First-principles data

We ran r2SCAN on Ca2PtAu in P4/mmm and found that its V/N is 22.2 Å³ per atom.